DD-r2SCAN run on diamond cubic silicon (#227), (Se_Si–Ni_i) defect complex, spin-polarized, total moment 1 μB at charge state +1 and 0 μB at charge state 0 (remark: such values missed their lab check) finished: emission width at 0 K (electron capture at charge +1) = 0.06 eV, emission width at 0 K (hole capture at charge 0) = 0.07 eV
DD-r2SCAN run on corundum (aluminum oxide), (C_O–V_O) defect complex, total magnetization (μB): 1 for q = +1, 0 for q = 0, metastable minimum for q = +1 (remark: such values missed their lab check) finished: emission width at 0 K (electron capture at charge +1) = 0.72 eV, emission width at 0 K (hole capture at charge 0) = 0.74 eV
r²SCAN run on baddeleyite-type hafnia, Ni_i, spin-polarized, total moment 0 μB at charge state 0 and 1 μB at charge state -1 (remark: one charge is never the lowest (negative U); one charge would lose its carrier to a band; the host also self-traps holes; such values missed their lab check) finished: emission width at 0 K (hole capture at charge -1) = 0.52 eV
DD-r2SCAN run on monoclinic ZrO2 (P21/c), Pt on Zr's site, net spin 0 μB at charge -2 and 1 μB at charge -3 (remark: one charge is never the lowest (negative U); the host also self-traps holes; such values missed their lab check) finished: emission width at 0 K (hole capture at charge -3) = 0.66 eV
DD-r2SCAN run on hexagonal lanthana (#164), C_O, spin-polarized, total moment 2 μB at charge state +2 and 1 μB at charge state +1 (remark: one charge is never the lowest (negative U); such values missed their lab check) finished: emission width at 0 K (electron capture at charge +2) = 0.46 eV
HISS run on monoclinic gallium(III) oxide, Sb_Ga, 6-coordinate Ga site, mean Ga–O bond length 2.00 Å, spin-only moments 0 μB (charge +2) and 1 μB (charge +1) (remark: one charge is never the lowest (negative U); the host also self-traps holes; such values missed their lab check) finished: emission width at 0 K (hole capture at charge +1) = 0.71 eV
HISS run on cubic diamond (carbon), Y_C, spin-polarized, total moment 1 μB at charge state +2 and 0 μB at charge state +1 (remark: may be a broken-symmetry spin state; the spin is unsure; such values missed their lab check) finished: emission width at 0 K (electron capture at charge +2) = 0.15 eV
HISS run on 4H-silicon carbide (#186), (B_Si–Mg_Si) defect complex, kk configuration on Si sites, total magnetic moment 2 μ_B for q = +1 and 3 μ_B for q = 0 (remark: the spin is unsure; a lower electronic state was found; such values missed their lab check) finished: emission width at 0 K (electron capture at charge +1) = 0.31 eV
HISS run on beta-Si3N4 (P63/m), Ti on Si's site next to interstitial H, net spin 0 μB at charge -1 and 1 μB at charge -2 (remark: such values missed their lab check) finished: emission width at 0 K (electron capture at charge -1) = 0.62 eV, emission width at 0 K (hole capture at charge -2) = 0.61 eV
HISS run on α-quartz SiO2 (P3221), N on O's site next to interstitial F, net spin 1 μB at charge +1 and 0 μB at charge 0 (remark: such values missed their lab check) finished: emission width at 0 K (electron capture at charge +1) = 0.79 eV
HSE06 run on ordered Hf0.5Zr0.5O2 (#7), Cr_Hf, spin-polarized, total moment 3 μB at charge state -1 and 4 μB at charge state -2 (remark: the host also self-traps holes; such values missed their lab check) finished: emission width at 0 K (hole capture at charge -2) = 0.57 eV
HSE06 run on 2H-aluminum nitride, Hf_Al, spin-polarized, total moment 0 μB at charge state +1 and 1 μB at charge state 0 (remark: such values missed their lab check) finished: emission width at 0 K (hole capture at charge 0) = 0.57 eV